Computed values

With PET-MAD-S 1.6 (machine-learned potential), we obtain for monoclinic Pt₄TiZr₃Si₄ in Pm (+2% equibiaxial strain in (001)) an E(ε) − E(0) of 11.37 meV/atom and a mean in-plane stress (negative in compression) of 5.568 GPa.

Calculations on monoclinic Ga₅InN₆ in Cm (-1% equibiaxial strain in (001)) with SevenNet-l3i5 (machine-learned potential) yield an E(ε) − E(0) of 2.235 meV/atom and a mean in-plane stress (negative in compression) of -2.913 GPa.

Calculations on 1T-HfS2 in P-3m1 (+2% uniaxial strain along [11-20]) with PBE+D3(BJ) yield an E(ε) − E(0) of 3.478 meV/atom and a uniaxial normal stress (compression negative) of 2.638 GPa.

Calculations on trigonal Al₂GaAs₃ in P3m1 (+2% equibiaxial strain in (112̄0)) with GFN1-xTB (tight binding) yield an E(ε) − E(0) of 6.428 meV/atom and a mean in-plane stress (negative in compression) of 2.247 GPa.

Calculations on trigonal Cd₃SSeTe in P3m1 (under biaxial strain of +3% in the (0001) plane, other dimensions fixed) with Stillinger-Weber (force field) yield an E(ε) − E(0) of 18.37 meV/atom and a mean in-plane stress (negative in compression) of 3.300 GPa.

Calculations on monoclinic TaDyO₄ in P2/c (-1% equibiaxial strain in (010)) with PET-OMat-S (machine-learned potential) yield an E(ε) − E(0) of 2.657 meV/atom and a mean in-plane stress (negative in compression) of -3.440 GPa.

Calculations on orthorhombic CoB in Pnma (-0.8% equibiaxial strain in (001)) with LDA yield an E(ε) − E(0) of 1.679 meV/atom and a mean in-plane stress (negative in compression) of -4.647 GPa.

With MACE-MPA-0 (machine-learned potential), we obtain for tetragonal V₂ZrH₄ in I4₁/a (under biaxial strain of +3.6% in the (110) plane, other dimensions fixed) an E(ε) − E(0) of 24.41 meV/atom and a mean in-plane stress (negative in compression) of 11.90 GPa.

Calculations on Al2WMo in C2/m (-1% biaxial strain in the (001) plane) with PET-MAD-S 1.6 (machine-learned potential) yield an E(ε) − E(0) of 3.719 meV/atom and a mean in-plane stress (negative in compression) of -4.031 GPa.

Calculations on orthorhombic PtSi in Pnma (+2% biaxial strain in the (001) plane, other dimensions held) with PET-OMAD-S (machine-learned potential) yield an E(ε) − E(0) of 14.34 meV/atom and a mean in-plane stress (negative in compression) of 7.326 GPa.

With PBEsol, we obtain for monoclinic AlInYN₃ in P2₁ (+1.2% shear, axes [100] and [010]) an E(ε) − E(0) of 0.428 meV/atom and a shear stress τ of 0.808 GPa.

With PBEsol, we obtain for AlAsO4 in I-4 (-1% uniaxial strain along [001]) an E(ε) − E(0) of 0.217 meV/atom and a uniaxial normal stress (compression negative) of -0.327 GPa.